DFT results

Q: What does r2SCAN give for C54-titanium disilicide (-1% biaxial strain in the (010) plane)?
A: The maximum first-shell Ti–neighbour separation r_max is 2.779 Å and the lattice strain Δd/d0 of the (010) planes is 0.133 %.

Task: estimate the r2SCAN result for KLaTi2O6 [C2/m, #12] (+2% uniaxial strain along [010]).
Answer: maximum first-shell Ti–neighbour separation r_max 1.981 Å and average lateral strain -0.447 %

Task: estimate the r2SCAN result for TiCr5 [C2/m] (-2.4% biaxial strain in the (010) plane).
Answer: maximum first-shell Ti–neighbour separation r_max 2.853 Å and lattice strain Δd/d0 of the (010) planes 2.675 %

Task: estimate the r2SCAN result for Ti5VNiPd [Pmm2] (+4.5% biaxial strain in the (100) plane).
Answer: maximum first-shell Ti–neighbour separation r_max 3.168 Å and lattice strain Δd/d0 of the (100) planes -3.751 %

Task: estimate the r²SCAN+D3(BJ) result for TiTe3 [P21/m] (at 8 GPa).
Answer: maximum first-shell Ti–neighbour separation r_max 3.075 Å and ΔV/V0 -12.76 %

Q: What does r2SCAN give for TiRh5 [Cmmm, #65] (+2% uniaxial strain along [001])?
A: The maximum first-shell Ti–neighbour separation r_max is 2.731 Å and the average lateral strain is -0.637 %.

Q: What does r2SCAN give for Ti2VSi3 [Amm2, #38] (+1.6% biaxial strain in the (100) plane)?
A: The maximum first-shell Ti–neighbour separation r_max is 2.965 Å and the lattice strain Δd/d0 of the (100) planes is -1.622 %.

Task: estimate the r2SCAN result for Sc3Zr2TiCo6 [Cmmm, #65] (-1.2% biaxial strain in the (001) plane) (remark: doubtful).
Answer: maximum first-shell Ti–neighbour separation r_max 2.657 Å and lattice strain Δd/d0 of the (001) planes 0.743 %

Task: estimate the r2SCAN result for Zr2TiNb6 [Fmmm] (at 3 GPa).
Answer: maximum first-shell Ti–neighbour separation r_max 3.294 Å and ΔV/V0 -2.172 %

Task: estimate the PBEsol result for Ti5Te [Cmmm] (at 8 GPa).
Answer: maximum first-shell Ti–neighbour separation r_max 3.065 Å and ΔV/V0 -6.062 %

Q: What does r2SCAN give for B19 TiPt [Pmma] (+4.5% uniaxial strain along [001])?
A: The maximum first-shell Ti–neighbour separation r_max is 3.030 Å and the average lateral strain is -1.110 %.

Task: estimate the r2SCAN result for TiSe2 [Pbcn] (-0.8% biaxial strain in the (001) plane).
Answer: maximum first-shell Ti–neighbour separation r_max 2.689 Å and lattice strain Δd/d0 of the (001) planes 0.409 %